First-principles data

A Ga atom (bonded to 5 O at 1.81 to 2.06 Å) in amorphous oxide with a metal composition of In:Ga:Zn = 3:1:2 (defect-free, quenched sample 7) was studied in r2SCAN with semicore states (remark: such values missed their lab check; a learned potential made the glass), where its ⁷¹Ga quadrupolar coupling constant C_Q equals -14.1 MHz.
Within r2SCAN+rVV10, w-GaN:Yb with Yb at 8.33% of cation sites (stress-free, one quasi-random Ga44Yb4N48 cell) is found to have an average volume per cation of 23.43 Å³, a lattice constant ratio (c/a) of 1.614 and a u_avg (wurtzite internal parameter) of 0.3790.
Within r2SCAN, an O atom (bonded to 2 Ga and 1 Zn; 2.87 Å from the defect) at an O vacancy (charge 0; the missing O was bonded to 2 Ga and 1 Zn; nearest metals Ga at 1.5 Å, Ga at 1.8 Å, Zn at 2.7 Å, Ga at 3.4 Å and Zn at 3.5 Å) in amorphous oxide with a metal composition of In:Ga:Zn = 1:3:2 (remark: not checked against measurements; a learned potential made the glass; with the core hole its sign may differ) is found to have an initial-state O 1s core-level binding energy shift relative to the O average in the defect-free film of -0.02 eV and an initial-state chemical shift of the O 1s XPS binding energy from the same atom's defect-free value of 0.07 eV.
gaseous WS2 (name: tungsten disulfide) was studied in ωB97M-V without VV10//ωB97X-D3(BJ) (remark: not checked against measurements; a ground state's spin is unsure), where its isotropic static electronic polarizability equals 13.8 Å³.
Within HSE06-D3(BJ)//r2SCAN+rVV10, the reaction [C4H9N]H* + HfCp(NMe2)3 → [C4H9N]Hf(C5H5)(NMe2)2* + HNMe2 (HfCp(NMe2)3 = (cyclopentadienyl)tris(dimethylamido)hafnium) at a full inhibitor layer of butylamine (bound by BuNH2 + OH* → C4H10N* + H2O; 4.2 per nm²) on amorphous HfO2 with 6.7×10¹⁴ OH/cm² (1.19 nm² cell) (remark: not checked against measurements; one patch of a glass that a learned potential made) is found to have a final-state energy with products adsorbed, relative to reactants at infinite separation of 1.55 eV and a ΔE, separated reactants → separated products of 1.01 eV.
a short-circuited TiN(111)/Hf0.5Zr0.5O2(001)/TiN(111) capacitor with a polar Pca2_1 film and Ti-terminated electrodes (8 cation planes thick, ordered alloy, rock-salt TiN strained to fit the film, abrupt single-domain model, polarization counted from cubic fluorite, with 1/6 O added for each outermost cation at its top interface, polarized away from the top interface) was studied in PBEsol on r2SCAN+rVV10 geometries (remark: the same calculation in HSE06 missed its lab check; the film became distorted at an interface), where its conduction-band offset from the electrode Fermi level (P away from the interface) equals 0.65 eV, its electron SBH at the interface on the head side of the polarization vector equals 0.46 eV, its hole barrier Φh at the interface with negative bound polarization charge equals 3.36 eV and its depth of the valence-band maximum below the electrode Fermi level (P toward the interface) equals 3.56 eV.
Within HSE06 on r2SCAN geometries, SiGe:Sn (F-43m, N_Sn = 8.7×10²⁰ cm⁻³, 3.7% of Si sites) (ordered alloy, periodic array of neutral dopants, at the undoped r2SCAN lattice, no spin-orbit coupling) (remark: this method missed its lab check) is found to have a calculated shift in bandgap energy from the undoped to the doped crystal (host-like band edges) of -0.053 eV.
the Mn + Tl system (two neutral atoms in free space) (lowest electronic state found, head-on collision, by centre-of-mass energy) was studied in scalar-relativistic PBE0 (remark: not checked against measurements), where its minimum approach distance at an energy of 300 eV equals 0.887 Å, its minimum approach distance at an energy of 1000 eV equals 0.656 Å and its minimum approach distance at an energy of 3000 eV equals 0.4749 Å.
Ni on Nb's site in amorphous Ni60Nb40 (mean over sites) was studied in RPBE on r2SCAN geometries (remark: not checked against measurements; a learned potential made the glass; only 2 sites gave a value), where its substitution energy with bulk Ni and bulk Nb as reference states equals 0.37 eV.
Within transition-state theory on RPBE, the Cu monomer on Co(0001) with a quarter of the first-layer atoms replaced by Mo (remark: not checked against measurements; the added element's arrangement is assumed) is found to have a rate constant k_hop(25 °C) per path, easiest direction of 1e+08 s⁻¹, a rate constant k_hop(100 °C) per path, easiest direction of 7.2e+08 s⁻¹, a rate constant k_hop(250 °C) per path, easiest direction of 6.8e+09 s⁻¹ and a rate constant k_hop(400 °C) per path, easiest direction of 2.4e+10 s⁻¹.
The reaction Zr(NMe2)4 → Zr(NMe2)3* + NMe2* (Zr(NMe2)4 = tetrakis(dimethylamido)zirconium) at a full inhibitor layer of bis(dimethylamino)dimethylsilane (bound by SiMe2(NMe2)2 + H* → SiC4H12N* + C2H7N; 2.3 per nm²) on hydroxylated (-111) surface of monoclinic ZrO2, with 4.5 bridging OH groups per nm² (1.33 nm² cell) was studied in ωB97M-V//r2SCAN+rVV10 (remark: not checked against measurements; from a constrained structure, not a true saddle; the reference layer relaxed to a lower form), where its transition-state energy referenced to the reactants at infinite separation equals 4.52 eV, its ΔE‡ (from the adsorbed state) equals 5.21 eV and its TS energy on the inhibited surface relative to that on the uninhibited surface, each at its best site equals 6.41 eV.
the gas-phase reaction AlHI2 → AlI + HI was studied in rev-vdW-DF2//PBE0-D3(BJ) (remark: the same calculation in ωB97M-V missed its lab check), where its heat of reaction, ΔH, at 298 K equals 181.3 kJ/mol.
The reaction O-Ru(C5H5)* + N2H4 → O-Ru(NHNH2)* + CpH (co-reactant's ligand exchange; following O-H* + RuCp2 → O-Ru(C5H5)* + CpH; the grafted Ru is bonded to one O and one OH of the surface) on α-cristobalite SiO2(101) with 4.9 single silanols per nm² (1.63 nm² cell) was studied in HSE06-D3(BJ)//r2SCAN+rVV10 (remark: r2SCAN+rVV10 missed its lab check on barriers; a spin crossing wasn't calculated), where its transition-state energy relative to the adsorbed state equals 1.52 eV, its apparent barrier referenced to separated reactants equals -0.04 eV, its reverse reaction barrier measured from an intermediate equals 0.52 eV and its maximum uphill energy along the full pathway through desorption, from any state to any later one equals 4.01 eV.
Within transition-state theory on rev-vdW-DF2//r2SCAN+rVV10, the reaction O-H* + MoCl5 → O-MoCl4* + HCl at a full inhibitor layer of (dimethylamino)trimethylsilane (bound by SiMe3(NMe2) + H* → SiC3H9* + C2H7N; 2.0 per nm²), less one molecule per cell, on β-Si3N4(0001) surface with OH and NH densities of 6.0 and 6.0 nm⁻², respectively (1.50 nm² cell, gas at 10 Pa) (remark: not checked against measurements; from a constrained structure, not a true saddle; the slab has a lower form; with estimated vibrations) is found to have a log10 of the site-normalised net rate (s⁻¹) at 250 °C, parallel reactions not considered of 0.2, a log10 of the site-normalised net rate (s⁻¹) at 400 °C, parallel reactions not considered of 0.0 and a log10 of the site-normalised net rate (s⁻¹) at 550 °C, parallel reactions not considered of -0.1.
Within B2GP-PLYP-D3(BJ)//ωB97X-D3(BJ), the gas-phase DEA reaction MoHCl2 + e⁻ → MoHCl + Cl⁻ (remark: not checked against measurements) is found to have a thermodynamic energy threshold E_thr at 0 K of 0.46 eV.
The ligand transfer F* + Si(CH3)4 → CH3* + SiF(CH3)3, which hands CH3 to the added Al atom (originally bonded to 5 F) on α-AlF3(01-12) decorated with a single added AlF3 unit (1.92 nm² cell) was studied in r2SCAN+rVV10 (remark: not checked against measurements; the product has a lower form), where its E_rxn, isolated reactants to isolated products equals 0.62 eV and its energy of the desorbed gaseous product relative to its adsorbed state equals 1.63 eV.
A C atom (bonded to 3 H and C; C-C 1.50 Å) of intact adsorbed acetylacetone (enol) on clean (001)-oriented C54 TiSi2 surface (coverage 0.64 per nm²) was studied in r2SCAN on r2SCAN+rVV10 geometries (remark: the thin slab distorts; the surface is metastable, as it has a lower form), where its Bader effective charge of carbon in the ground state equals 0.01 e.
An In atom (bonded to 5 O; 2.72 Å from the defect) at interstitial H (charge -1; as a hydroxyl; nearest metals Zn at 2.5 Å, In at 2.7 Å, In at 2.7 Å, Ga at 2.9 Å and Ga at 3.6 Å) in amorphous InGaZnO4 with a low mass density of 4.75 g cm⁻³ was studied in LAK on r2SCAN geometries (remark: such values missed their lab check, which had only other elements; a learned potential made the glass; it may ionize in a larger cell; metals trap two of the electrons, and in HSE06 such forms are almost never as stable as charge +1), where its ¹¹⁵In quadrupolar coupling constant C_Q equals -310 MHz.
Within ωB97M-V//ωB97X-D3(BJ), gas-phase cleavage of the parent ion SiF3O⁺ into the fragment ion SiF3⁺ and atomic O (remark: not checked against measurements) is found to have a dissociation energy (T = 0 K) of 1.39 eV.
MoOI3 adsorbed on Mo(321) was studied in rev-vdW-DF2 (remark: a pose with a barely broken bond is lower; some starts fell apart, so it may be short-lived), where its d_min(Mo_ads-Mo_surf) equals 2.58 Å, its minimum adsorbate–surface I–Mo distance equals 2.81 Å, its minimum adsorbate–surface O–Mo distance equals 1.97 Å, its longest Mo-I bond length in the adsorbate equals 3.01 Å and its r(Mo–O) within the adsorbate equals 2.06 Å.
amorphous Ta36Al24N40 (melt-quenched, atoms at rest) was studied in LDA + Kubo-Greenwood on PBEsol geometries (remark: the same calculation in r2SCAN missed its lab check on glasses; the true value may be far higher, owing to localization; a learned potential made the glass), where its residual resistivity equals 343 μΩ cm.
Within r2SCAN+rVV10, single Rh atom on free-standing monolayer 1H-MoS2 with a single Mo vacancy (remark: not checked against measurements; assumes that the spin changes freely; leaving the opening costs more) is found to have an activation energy for penetration of the sheet from its lowest-energy site of 3.68 eV.
Within rev-vdW-DF2, CH3 adsorbed on Rh(211) is found to have a minimum adsorbate–surface C–Rh distance of 2.10 Å, a minimum adsorbate–surface H–Rh distance of 1.92 Å and a longest C-H bond length in the adsorbate of 1.15 Å.
the gas-phase reaction Hf(SiH3)(NMe2)3 → Hf(SiH3)(NMe2)2 + NMe2 was studied in PBE0-D3(BJ), where its d(Hf-N) to the leaving ligand in the reactant equals 2.011 Å, its total Wiberg-Mayer bond order to the leaving ligand equals 1.05, its compliance-based force constant of the bond that breaks equals 324 N/m, its q_Bader(LG), reactant (LG = leaving group) equals -0.57 e and its electronic bond dissociation energy without fragment relaxation equals 434 kJ/mol.
Within HSE06, La on Al's site in α-Al2O3 (R-3c) (charge +2, spin 1, about C1 symmetry, nucleus: La with 10 O at 2.13 to 3.02 Å, part of the defect, 4.14 Å from the atom with the most spin) (remark: the isotropic part lacks core polarization) is found to have an eigenvalue of the ¹³⁹La hyperfine interaction tensor with the smallest absolute value of 32.6 MHz, an intermediate-magnitude principal value of the ¹³⁹La hyperfine tensor of 65.3 MHz and a lanthanum-139 principal hyperfine constant Azz (largest in magnitude) of 114 MHz.
Within scalar-relativistic ωB97M-V, the Br + Ru system (two neutral atoms in free space) (lowest electronic state found, relative to the separate atoms) (remark: not checked against measurements) is found to have an interaction energy ΔE_int at 1.3 Å of 44.09 eV, an interaction energy ΔE_int at 1.4 Å of 27.26 eV, an interaction energy ΔE_int at 1.5 Å of 16.48 eV, an interaction energy ΔE_int at 1.6 Å of 9.125 eV, an interaction energy ΔE_int at 1.8 Å of 1.204 eV and an interaction energy ΔE_int at 2 Å of -2.028 eV.
Within rev-vdW-DF2, the reaction W(CH3)Cl4* → WCl4* + CH3* on W(110) is found to have a W-C separation at the saddle point for the dissociating bond of 2.62 Å, a magnitude of the imaginary vibrational wavenumber at the saddle point, slab kept rigid of 40 1/cm, a net adsorbate charge at the transition state from Bader analysis of -1.62 e and a zero-point energy correction to the forward activation energy of -0.09 eV.
an O vacancy with two H inside, in amorphous InGaO (cation ratio In:Ga = 1:1) (mean over sites, Fermi level at the conduction band minimum, against ½O2 and ½H2) was studied in HISS (remark: a learned potential made the glass; not checked against measurements), where its E_form, charge state +2 equals 4.03 eV and its E_form, charge state 0 equals 4.23 eV.
A silicon–vacancy defect pair (Si_Ge–V_Ge) in rutile germania (in its lowest form at each charge) was studied in HSE06 (remark: the supercell may bias an open shell's anisotropy; not checked against measurements), where its formation energy shift per percent of tensile biaxial (001) strain, q = -2, at EF = EV equals -157 meV/%, its dE_f/dε for uniaxial stress ∥ [100] (ε > 0 in tension, q = -2, EF = E_VBM, min. over orientations) equals -64 meV/% and its max. dE_f/dε over orientations (uniaxial stress ∥ [100], tensile ε > 0, q = -2, EF = E_VBM) equals -23 meV/%.
the gas-phase DEA channel Te(OH)2 + e⁻ → Te(OH) + OH⁻ was studied in r2SCAN-D4//ωB97X-D3(BJ) (remark: not checked against measurements), where its thermodynamic energy threshold E_thr at 0 K equals 1.16 eV.
antipolar orthorhombic (Pbca) Hf0.5Zr0.5O2 with La on 12.5% of the cation sites and Ta on 12.5% of the cation sites (stress-free, one quasi-random Hf12Zr12La4Ta4O64 cell) was studied in r2SCAN+rVV10, where its effective coordination number of lanthanum equals 6.8, its average bond length of La equals 2.369 Å, its effective coordination number of hafnium equals 6.7, its average bond length of Hf equals 2.143 Å, its effective coordination number of zirconium equals 6.7 and its average bond length of Zr equals 2.154 Å.
cleavage of hydrogen from surface-bound CH2CHCH, with CHCHCH and H both staying adsorbed, on NiSi2(111) terminated by silicon was studied in r2SCAN+rVV10//rev-vdW-DF2 (remark: the same calculation in rev-vdW-DF2 missed its lab check), where its activation barrier relative to the adsorbed reactant equals 1.20 eV.